We ran rev-vdW-DF2 on solid Y2(OtBu)2(C5H5)4 (molecular solid, P21/c, 2 f.u. per primitive cell, assumed isostructural with the erbium analogue) and found that its density is 1.547 g/cm³, its lattice constant along the unique axis is 15.664 Å and its lowest optical phonon wavenumber at Γ is 17 cm-1.

We ran PBEsol on antisite disorder in RuAl in Pm-3m (long-range order parameter 0.75, where 1 is ordered and 0 random, begun with parallel moments) and found that its density is 7.91 g/cm³ and its volume change from the perfect crystal with as many sites (uncertain by 0.5 points or more) is 1.9 %.

When Ru35Mo65 (amorphous) (prepared by the melt-quenching technique) is calculated with PBEsol (remark: not fully relaxed; a learned potential made the glass), the density is 10.9 g/cm³.

When randomly placed Ar atoms on Mo sites in Mo in Im-3m (c = 3.0/100 per lattice site) is calculated with PBEsol, the density is 10.2 g/cm³ and the volume change from the perfect crystal with as many sites (uncertain by 0.5 points or more) is 0.5 %.

When monoclinic (P21/c) ZrO2 with Sr on 3.12% of the cation sites and Nb on 6.25% of the cation sites (stress-free, one quasi-random Zr29Nb2SrO64 cell) is calculated with r2SCAN+rVV10, the density is 5.834 g/cm³ and the effective polar phonon frequency is 339 cm-1.

We ran PBEsol on Ru35Ta65 (amorphous) (prepared by the melt-quenching technique) (remark: a learned potential made the glass) and found that its density is 15.4 g/cm³.

We ran PBEsol on randomly placed Re atoms on Ni sites in NiAl in Pm-3m (Ni-site fraction 24%, overall site fraction 11.8/100) and found that its density is 7.76 g/cm³ and its volume change from the perfect crystal with as many sites (uncertain by 0.5 points or more) is 6.1 %.

When tetragonal (P42/nmc) HfO2:Gd with Gd at a cation-site fraction of 12.5% and compensating V_O at an O-site fraction of 3.12% (film constrained in plane to the (111) net of the polar phase, biaxially strained by 0%, own lowest-energy orientation, alloy modeled by one Hf28Gd4O62 SQS) is calculated with r2SCAN+rVV10 (remark: the tetragonal cell is distorted, and is tetragonal only on average), the density is 10.194 g/cm³ and the effective polar phonon frequency is 220 cm-1.

When solid Er(C5H4SiMe3)3 (C5H4SiMe3 has SMILES C[Si](C)(C)c1cc[cH-]c1) (molecular crystal, space group Pbca, 8 formula units per primitive cell, an ordered model of a disordered crystal) is calculated with rev-vdW-DF2, the density is 1.504 g/cm³, the shortest lattice constant is 8.116 Å, the middle lattice constant is 22.024 Å and the longest lattice constant is 28.611 Å.

We ran r2SCAN+rVV10 on polar Pca2₁ Hf0.5Zr0.5O2 with cation-site fractions of 6.25% Zn and 6.25% W (relaxed lattice parameters and positions (zero stress), one Hf14Zr14Zn2W2O64 SQS, no configurational averaging) and found that its density is 8.277 g/cm³ and its effective polar phonon frequency is 301 cm-1.